Computed values

Crystal  Space group  Case  Theory  Estimated depth of the Ce³⁺ 5d level below the conduction band edge [eV]
PtGd2BaO5  P4/mbm, #127  -  PBEsol, at the ground state's structure  0.31
CaK2H4  I4/mmm, #139  -  PBEsol, at the ground state's structure  1.14
SrAl2S4 (strontium thioaluminate)  Cccm, #66  -  PBEsol, at the ground state's structure  1.82
Zn2LaPN4  I-42m, #121  -  PBEsol, at the ground state's structure  -0.27
GdRb3Br6  C2, #5  -  r2SCAN+U, at the ground state's structure  0.98
GdB2O4(OH)  P21/c  -  r2SCAN+U, at the ground state's structure  0.73
Al3Sr3N5  P-1, #2  -  r2SCAN+U, at the ground state's structure  0.69
CaYO4B  Pnma, #62  -  r2SCAN+U, at the ground state's structure  0.41
collinsite (Ca2Mg(PO4)2·2H2O)  -  -  r2SCAN+U, at the ground state's structure  1.75
AlGaSrS4  Fddd, #70  -  r2SCAN+U, at the ground state's structure  1.17
KGdC2O6  C2/c, #15  -  PBEsol, at the ground state's structure  0.70
YSeBr  Pmmn, #59  -  r2SCAN+U, at the ground state's structure  0.28
NaGdI4  P2/c  -  r2SCAN+U, at the ground state's structure  0.50
La4K5Si4O16F  I-4, #82  -  PBEsol, at the ground state's structure  0.67
SrY2O4 (strontium yttrate)  Pnma, #62  site: Sr  PBEsol, at the ground state's structure  0.70
Lu2ZrO5  Cmcm  -  PBEsol, at the ground state's structure  0.17